Computed values

At the MACE-MPA-0 (machine-learned potential) level, MgZnSnO4 in Imma shows a bulk modulus of 151 GPa.